| formula | symmetry | functional | result |
|---|---|---|---|
| In₂CrSbO₈ | Cmmm | r²SCAN+U | Néel temperature 8.5 K; MFA critical temperature T_c 11 K; Θ_CW 4.6 K; spin wave (SW) bandwidth W_SW 9.3 meV; maximum magnon velocity v_max 1.7 km/s; minimum magnon velocity v_min 1.3 km/s |
| Y₆As₃TeS₂ | C2/m | DFT (r2SCAN) | maximum ρλ over the transport axes 25.5 ×10⁻¹⁶ Ω m² |
| SrMgAu₂Zn₂ | P3̄m1 | DFT (r2SCAN) | density of states at the Fermi level 0.41 per eV per atom |
| Sr₂PtZrO₆ | Fm3̄m | DFT (r2SCAN) | mean Sr Bader volume 16.6 Å^3; mean Pt Bader volume 11.7 Å^3; mean Zr Bader volume 9.5 Å^3; mean O Bader volume 12.9 Å^3 |